formula & system & functional & remark & log10 uptake selectivity (rate on H-terminated Ge over rate on SiO$_2$) at 400 °C & log10 uptake selectivity (rate on H-terminated Ge over rate on SiO$_2$) at 500 °C & log10 uptake selectivity (rate on H-terminated Ge over rate on SiO$_2$) at 600 °C \\
\hline
H/Ge(100)-(2×1) (1 H per dimer atom) vs a-SiO$_2$ (OH density 4.1 nm⁻²) & initial uptake of Ge2H6 with no inhibitor, partial pressure of the precursor: 10 Pa & transition-state theory on ωB97M-V//r²SCAN+rVV10 (no better than guessing on published processes) & r2SCAN+rVV10 missed its lab check on sticking probabilities; first steps on ideal surfaces, not a film's selectivity; one patch of a glass that a learned potential made; the slab has a lower form; this approach missed its lab check on selectivity; uptake on H-terminated Ge may be too low & -3.0 & -2.5 & -2.2 \\